Within HSE06 on r²SCAN geometries, a Zn atom (bonded to 5 O; 3.30 Å from the defect) at an O vacancy holding one H (charge -1; as H on metal; the missing O was bonded to 1 In, 1 Ga and 2 Zn; nearest metals Ga at 1.9 Å, Zn at 2.1 Å, In at 2.3 Å, Ga at 2.4 Å and Zn at 2.5 Å) in amorphous InGaZnO4 (cooled at 270 K/ps) (remark: such values missed their lab check; a learned potential made the glass; metals trap two of the electrons, and in HSE06 such forms are almost never as stable as charge +1) is found to have a C_Q(⁶⁷Zn) of 25.5 MHz.
A Zn atom (bonded to 5 O; 3.56 Å from the defect) at an O vacancy holding one H (charge +1; as H on metal; the missing O was bonded to 2 In and 2 Zn; nearest metals In at 1.9 Å, Zn at 1.9 Å, In at 2.4 Å, Zn at 2.4 Å and Zn at 3.7 Å) in amorphous In-Ga-Zn oxide (In:Ga:Zn = 2:1:3) was studied in LAK on r²SCAN geometries (remark: such values missed their lab check; a learned potential made the glass), where its C_Q(⁶⁷Zn) equals 14.6 MHz.
A Zn atom (bonded to 4 O at 1.91 to 2.08 Å) in amorphous In-Ga-Zn oxide (In:Ga:Zn = 2:1:2) (defect-free, quenched sample 3) was studied in HSE06 on r²SCAN geometries (remark: such values missed their lab check; a learned potential made the glass), where its C_Q(⁶⁷Zn) equals -26.9 MHz.
Within HSE06 on r²SCAN geometries, a Zn atom (bonded to 5 O; 2.54 Å from the defect) at interstitial H (charge +1; as a hydroxyl; nearest metals Ga at 2.5 Å, Ga at 2.5 Å, Zn at 2.5 Å, Zn at 2.5 Å and Ga at 2.6 Å) in amorphous Ga-Zn oxide (Ga:Zn = 5:1) (remark: such values missed their lab check; a learned potential made the glass; includes a lasting rearrangement of the glass) is found to have a C_Q(⁶⁷Zn) of 18.9 MHz.
A Zn atom (bonded to 4 O at 1.94 to 1.99 Å) in a-In–Ga–Zn–O with cation ratio In:Ga:Zn = 1:1:4 (defect-free, melt-quenched sample 1) was studied in HSE06 on r²SCAN geometries (remark: such values missed their lab check; a learned potential made the glass), where its C_Q(⁶⁷Zn) equals 15.2 MHz.
Within r2SCAN, a Zn atom (neighbours O at 1.89, 2.11, 2.15 and 2.15 Å; H at 1.85 Å; nearest metal Ga at 2.89 Å; 1.85 Å from the defect) at an O vacancy holding two H (charge +2; as one H on metal and a hydroxyl; the missing O was bonded to 2 In and 2 Zn; nearest metals Zn at 1.9 Å, In at 2.2 Å, In at 2.2 Å, Zn at 2.6 Å and Zn at 3.5 Å) in amorphous In-Ga-Zn oxide (In:Ga:Zn = 2:1:1) (remark: such values missed their lab check; a learned potential made the glass; the sign means little, as η is near 1) is found to have a C_Q(⁶⁷Zn) of 24.7 MHz and an electric-field-gradient (EFG) asymmetry η of 0.95.
A Zn atom (bonded to 5 O at 1.95 to 2.23 Å) in a-In–Ga–Zn–O with cation ratio In:Ga:Zn = 1:3:6 (defect-free, melt-quenched sample 2) was studied in r2SCAN (remark: such values missed their lab check; a learned potential made the glass), where its C_Q(⁶⁷Zn) equals 15.1 MHz and its electric-field-gradient (EFG) asymmetry η equals 0.61.
Within r2SCAN, a Zn atom (neighbours O at 1.97, 2.02, 2.12 and 2.17 Å; H at 1.71 Å; nearest metal Ga at 2.74 Å; 1.71 Å from the defect) at interstitial H (charge -1; as H on metal; nearest metals Zn at 1.7 Å, Ga at 1.8 Å, In at 2.6 Å, Ga at 3.2 Å and Zn at 3.2 Å) in a-In–Ga–Zn–O with cation ratio In:Ga:Zn = 3:1:2 (remark: such values missed their lab check; a learned potential made the glass; usually not the lowest form at this charge) is found to have a C_Q(⁶⁷Zn) of -11.0 MHz and an electric-field-gradient (EFG) asymmetry η of 0.55.
A Zn atom (bonded to 4 O; 3.87 Å from the defect) at interstitial H (charge -1; as a hydroxyl; nearest metals Zn at 2.4 Å, In at 2.4 Å, In at 2.8 Å, Zn at 3.0 Å and In at 3.0 Å) in amorphous indium zinc oxide with an atomic In:Zn ratio of 1:2 was studied in LAK on r²SCAN geometries (remark: such values missed their lab check; a learned potential made the glass; it may ionize in a larger cell; metals trap two of the electrons, and in HSE06 such forms are almost never as stable as charge +1), where its C_Q(⁶⁷Zn) equals 14.3 MHz.
A Zn atom (bonded to 4 O; 3.95 Å from the defect) at an O vacancy holding one H (charge -1; as H on metal; the missing O was bonded to 1 Ga and 3 Zn; nearest metals Zn at 1.5 Å, Zn at 1.6 Å, Zn at 1.8 Å, Zn at 2.0 Å and Zn at 3.3 Å) in amorphous Ga-Zn oxide (Ga:Zn = 1:2) was studied in LAK on r²SCAN geometries (remark: such values missed their lab check; a learned potential made the glass; metals trap two of the electrons, and in HSE06 such forms are almost never as stable as charge +1), where its C_Q(⁶⁷Zn) equals 23.4 MHz.
A Zn atom (bonded to 4 O at 1.89 to 2.08 Å) in amorphous indium zinc oxide with an atomic In:Zn ratio of 5:1 (defect-free, melt-quenched sample 1) was studied in LAK on r²SCAN geometries (remark: such values missed their lab check; a learned potential made the glass), where its C_Q(⁶⁷Zn) equals -17.3 MHz.
A Zn atom (bonded to 4 O; 3.09 Å from the defect) at interstitial H (charge -1; as a hydroxyl; nearest metals Zn at 2.2 Å, Ga at 2.3 Å, Zn at 2.5 Å, Zn at 2.6 Å and Zn at 2.7 Å) in amorphous Ga-Zn oxide (Ga:Zn = 1:5) was studied in r2SCAN (remark: such values missed their lab check; a learned potential made the glass; metals trap two of the electrons, and in HSE06 such forms are almost never as stable as charge +1; includes a lasting rearrangement of the glass), where its C_Q(⁶⁷Zn) equals 13.0 MHz and its electric-field-gradient (EFG) asymmetry η equals 0.70.
Within r2SCAN, a Zn atom (bonded to 3 O at 1.88 to 1.92 Å) in a-In–Ga–Zn–O with cation ratio In:Ga:Zn = 1:3:2 (defect-free, melt-quenched sample 3) (remark: such values missed their lab check; a learned potential made the glass) is found to have a C_Q(⁶⁷Zn) of 51.8 MHz and an electric-field-gradient (EFG) asymmetry η of 0.25.
Within LAK on r²SCAN geometries, a Zn atom (with a share of the trapped electrons; neighbours O at 1.97, 2.03 and 2.11 Å; nearest metal In at 2.73 Å; 2.41 Å from the defect) at interstitial H (charge -1; as a hydroxyl; nearest metals Zn at 2.4 Å, Zn at 2.5 Å, In at 2.5 Å, In at 2.6 Å and In at 2.7 Å) in amorphous In-Zn oxide (In:Zn = 1:1) (remark: such values missed their lab check; a learned potential made the glass; it may ionize in a larger cell; metals trap two of the electrons, and in HSE06 such forms are almost never as stable as charge +1; includes a lasting rearrangement of the glass) is found to have a C_Q(⁶⁷Zn) of 11.1 MHz and an electric-field-gradient (EFG) asymmetry η of 0.67.
A Zn atom (bonded to 4 O; 2.42 Å from the defect) at interstitial H (charge -1; as H on metal; nearest metals Zn at 1.6 Å, Zn at 1.9 Å, Zn at 2.4 Å, Zn at 2.4 Å and Zn at 2.9 Å) in amorphous indium zinc oxide with an atomic In:Zn ratio of 1:5 was studied in r2SCAN (remark: such values missed their lab check; a learned potential made the glass; usually not the lowest form at this charge), where its C_Q(⁶⁷Zn) equals -16.3 MHz and its electric-field-gradient (EFG) asymmetry η equals 0.53.
A Zn atom (bonded to 4 O; to 5 O without the defect; 2.70 Å from the defect) at an O vacancy holding two H (charge +2; as one H on metal and a hydroxyl; the missing O was bonded to 1 In and 3 Zn; nearest metals Zn at 1.9 Å, Zn at 1.9 Å, In at 2.4 Å, Zn at 2.5 Å and Zn at 3.0 Å) in amorphous indium zinc oxide with an atomic In:Zn ratio of 1:3 was studied in r2SCAN (remark: such values missed their lab check; a learned potential made the glass), where its C_Q(⁶⁷Zn) equals 20.5 MHz and its electric-field-gradient (EFG) asymmetry η equals 0.39.
Within r2SCAN, a Zn atom (bonded to 4 O at 1.91 to 2.10 Å) in a-In–Ga–Zn–O with cation ratio In:Ga:Zn = 5:1:6 (defect-free, melt-quenched sample 4) (remark: such values missed their lab check; a learned potential made the glass) is found to have a C_Q(⁶⁷Zn) of -21.8 MHz and an electric-field-gradient (EFG) asymmetry η of 0.60.
A Zn atom (bonded to 4 O at 1.91 to 2.02 Å) in a-In–Ga–Zn–O with cation ratio In:Ga:Zn = 5:1:3 (defect-free, melt-quenched sample 1) was studied in LAK on r²SCAN geometries (remark: such values missed their lab check; a learned potential made the glass), where its C_Q(⁶⁷Zn) equals 24.1 MHz.
Within HSE06 on r²SCAN geometries, a Zn atom (bonded to 4 O; 3.14 Å from the defect) at interstitial H (charge +1; as a hydroxyl; nearest metals Ga at 2.4 Å, Ga at 2.6 Å, In at 2.8 Å, Zn at 3.1 Å and In at 3.3 Å) in a-In–Ga–Zn–O with cation ratio In:Ga:Zn = 1:1:2 (remark: such values missed their lab check; a learned potential made the glass) is found to have a C_Q(⁶⁷Zn) of -25.9 MHz.
A Zn atom (bonded to 4 O at 1.90 to 2.07 Å) in a-In–Ga–Zn–O with cation ratio In:Ga:Zn = 3:2:1 (defect-free, melt-quenched sample 1) was studied in LAK on r²SCAN geometries (remark: such values missed their lab check; a learned potential made the glass), where its C_Q(⁶⁷Zn) equals 19.7 MHz.
Within HSE06 on r²SCAN geometries, a Zn atom (bonded to 5 O; 2.83 Å from the defect) at interstitial H (charge -1; as H on metal; nearest metals Zn at 1.7 Å, Zn at 1.9 Å, Zn at 2.3 Å, Zn at 2.8 Å and Zn at 3.0 Å) in amorphous gallium zinc oxide with an atomic Ga:Zn ratio of 1:1 (remark: such values missed their lab check; a learned potential made the glass; usually not the lowest form at this charge; includes a lasting rearrangement of the glass) is found to have a C_Q(⁶⁷Zn) of 13.6 MHz.
Within r2SCAN, a Zn atom (bonded to 5 O; 2.67 Å from the defect) at interstitial H (charge -1; as a hydroxyl; nearest metals Zn at 2.3 Å, Zn at 2.5 Å, Zn at 2.7 Å, In at 2.7 Å and In at 2.8 Å) in a-In–Ga–Zn–O with cation ratio In:Ga:Zn = 4:2:3 (remark: such values missed their lab check; a learned potential made the glass; it may ionize in a larger cell; metals trap two of the electrons, and in HSE06 such forms are almost never as stable as charge +1) is found to have a C_Q(⁶⁷Zn) of 7.4 MHz and an electric-field-gradient (EFG) asymmetry η of 0.68.